First-principles data

The (0001) face of Ca2BaSb2 in P-3m1, No. 164 (Ca termination above Sb, from the bulk band edges) was studied in HSE06 hybrid DFT, where its electron affinity χ equals 1.64 eV. The (001) face of yttrium oxysulfate in C2/c, No. 15 (Y termination above O, from the bulk band edges) was studied in r2SCAN meta-GGA, where its electron affinity χ equals -0.13 eV. Within HSE06 hybrid DFT, the (010) surface of NaCaAsO4 in Pnma (ending in half a plane of Na over O, from the bulk band edges) is found to have an electron affinity χ of 1.56 eV. The (013) surface of Ba4TeSe2S in Imma (ending in half a plane of Ba over Se3S, from the bulk band edges) was studied in r2SCAN+rVV10, where its electron affinity χ equals 1.68 eV. Within HSE06 hybrid DFT, the (210) face of GeF3 in Fm-3m, No. 225 (F termination above F and Ge2F2, from the bulk band edges) is found to have an electron affinity χ of 3.72 eV. The (111) surface of half-Heusler TiRhSb in F-43m (ending in Ti over Rh, from the bulk band edges) was studied in HSE06 hybrid DFT, where its electron affinity χ equals 2.73 eV. The (110) face of Ga2Ag2Te3S in C2, No. 5 (S termination above Ga, from the bulk band edges) was studied in HSE06 hybrid DFT, where its electron affinity χ equals 4.34 eV. Within HSE06 hybrid DFT, the (11-20) surface of YInTeSe in R3m (ending in YInTeSe over YInTeSe, from the bulk band edges) is found to have an electron affinity χ of 3.00 eV. Within r2SCAN meta-GGA, the (11-1) face of GaIn3N4 in Cm, No. 8 (In2N2 termination above InGaN2, from the bulk band edges) is found to have an electron affinity χ of 4.60 eV. The (001) face of alpha-hafnium oxide phosphate (HfO3 termination above OP, from the bulk band edges) was studied in HSE06 hybrid DFT, where its electron affinity χ equals 0.70 eV. Within HSE06 hybrid DFT, the (010) face of thenardite (sodium sulfate) in Fddd, No. 70 (2 O termination above Na, from the bulk band edges) is found to have an electron affinity χ of 1.26 eV. Within r2SCAN+rVV10, the (001) face of niobium trisulfide-I in P-1, No. 2 (2 S termination above 2 S and Nb, from the bulk band edges) is found to have an electron affinity χ of 4.55 eV. Within HSE06 hybrid DFT, the (11-26) surface of MgHgO2 in R-3m (ending in O over MgHg, from the bulk band edges) is found to have an electron affinity χ of 4.59 eV. Within r2SCAN meta-GGA, the (11-3) face of OsPr2NaO6 in P2_1/c, No. 14 (O termination above 2 O, from the bulk band edges) (remark: 4f levels left out) is found to have an electron affinity χ of 3.39 eV. Within r2SCAN+rVV10, the (110) face of magnesium telluride in P4_2/mnm, No. 136 (half a plane of Mg2Te2 termination above Mg, from the bulk band edges) is found to have an electron affinity χ of 3.36 eV. Within r2SCAN meta-GGA, the (111) face of orthorhombic silver sulfate in Fddd, No. 70 (Ag termination above O, from the bulk band edges) is found to have an electron affinity χ of 4.01 eV. The (010) surface of beta′-MoO3 in P21/c (ending in 2 O over Mo2O3, from the bulk band edges) was studied in HSE06 hybrid DFT, where its electron affinity χ equals 5.90 eV. In the lab, MoO3 (Pnma) shows an electron affinity of 6.4 eV. The (101) surface of C12H12CdN12 in P-1 (ending in half a plane of N over C, half a plane of N and C, from the bulk band edges) was studied in HSE06 hybrid DFT, where its electron affinity χ equals 1.46 eV. The (0001) face of gallium(II) sulfide in R-3m, No. 166 (S termination above Ga, from the bulk band edges) was studied in HSE06 hybrid DFT, where its electron affinity χ equals 3.65 eV. The (001) surface of InSe2 in C2/m (ending in Se over In, from the bulk band edges) was studied in HSE06 hybrid DFT, where its electron affinity χ equals 5.19 eV. The (10-10) face of Al3DyCl12 in P3_112, No. 151 (2 Cl termination above 2 Al, 4 Cl, 2 Cl, Dy (out of DyCl2) and 4 Cl, from the bulk band edges) was studied in HSE06 hybrid DFT (remark: 4f levels left out), where its electron affinity χ equals 3.80 eV. The (010) face of Ti2ZrPb3O9 in Pmm2, No. 25 (PbO termination above TiO2, PbO and TiO2, from the bulk band edges) was studied in r2SCAN meta-GGA, where its electron affinity χ equals 2.40 eV. The (001) face of LaGeS3 in P2_1/c, No. 14 (S termination above GeS, from the bulk band edges) was studied in r2SCAN meta-GGA, where its electron affinity χ equals 3.77 eV. Within HSE06 hybrid DFT, the (0001) face of AlY2F9 in P-3m1, No. 164 (half a plane of F termination above Y, from the bulk band edges) is found to have an electron affinity χ of 2.68 eV. The (110) face of AlCu2BS4 in I-4, No. 82 (S termination above CuAl, from the bulk band edges) was studied in HSE06 hybrid DFT, where its electron affinity χ equals 3.25 eV. Within HSE06 hybrid DFT, the (101) face of CdCuAgSiSe4 in I-4, No. 82 (half a plane of Cd termination above Se, from the bulk band edges) is found to have an electron affinity χ of 4.28 eV. Within HSE06 hybrid DFT, the (01-12) face of IrCoCa3O6 in R-3c, No. 167 (O termination above CaCo, from the bulk band edges) is found to have an electron affinity χ of 3.58 eV. Within r2SCAN meta-GGA, the (10-10) face of apatite-type V3Ba5O12F (BaO2 termination above Ba2O, from the bulk band edges) is found to have an electron affinity χ of 1.38 eV. Within r2SCAN meta-GGA, the (100) face of Li2Na2B2O5 in Cmcm, No. 63 (Li2Na2B2O5 termination above Li2Na2B2O5, from the bulk band edges) is found to have an electron affinity χ of 0.70 eV. The (001) surface of (H3O)CdCl3 in Pnma (ending in H over O, from the bulk band edges) was studied in HSE06 hybrid DFT, where its electron affinity χ equals 2.36 eV. Within r2SCAN+rVV10, the (0001) face of CdI2-type hafnium disulfide (S termination above Hf, from the bulk band edges) is found to have an electron affinity χ of 5.19 eV. The (10-11) surface of BaFe4O7 in P63/m (ending in O over O and Fe, from the bulk band edges) was studied in HSE06 hybrid DFT, where its electron affinity χ equals 2.75 eV.